First-principles data

compound & symmetry & functional & remark & ΔH_mix relative to LuNbO₄ (I41/a) and LuTaO₄ (I41/a) [meV atom⁻¹] \\
\hline
Lu2TaNbO8 & I-4 & N12 & doubtful: it includes the strain energy of another functional's geometry & 0.118 \\